When the cyclic adsorbate cyclo[CH2CH2CH2CHCH] on a Mo(111) slab is calculated with rev-vdW-DF2 (remark: this method missed its lab check on binding energies), the harmonic Gibbs free energy of adsorption at 10 Pa and 200 °C is -0.39 eV, the harmonic Gibbs free energy of adsorption at 10 Pa and 300 °C is -0.11 eV and the harmonic Gibbs free energy of adsorption at 10 Pa and 400 °C is 0.17 eV.

We ran r2SCAN+rVV10//rev-vdW-DF2 on CH2NH on the Si-terminated (10-12) surface of TaSi2 (remark: the same calculation in rev-vdW-DF2 missed its lab check on binding energies; the surface itself rearranges) and found that its harmonic Gibbs free energy of adsorption at 10 Pa and 200 °C is -0.86 eV, its harmonic Gibbs free energy of adsorption at 10 Pa and 300 °C is -0.58 eV and its harmonic Gibbs free energy of adsorption at 10 Pa and 400 °C is -0.31 eV.

We ran r2SCAN+rVV10//rev-vdW-DF2 on N2 on Rh(111) (remark: the same calculation in rev-vdW-DF2 missed its lab check on binding energies; the slab's lower magnetic state isn't used) and found that its harmonic Gibbs free energy of adsorption at 10 Pa and 200 °C is 0.34 eV, its harmonic Gibbs free energy of adsorption at 10 Pa and 300 °C is 0.56 eV and its harmonic Gibbs free energy of adsorption at 10 Pa and 400 °C is 0.77 eV.

When HCN adsorbed on the Si-terminated (10-11) surface of hexagonal MoSi2 is calculated with RPBE//rev-vdW-DF2 (remark: the same calculation in rev-vdW-DF2 missed its lab check on binding energies), the harmonic Gibbs free energy of adsorption at 10 Pa and 200 °C is 0.17 eV, the harmonic Gibbs free energy of adsorption at 10 Pa and 300 °C is 0.44 eV and the harmonic Gibbs free energy of adsorption at 10 Pa and 400 °C is 0.71 eV.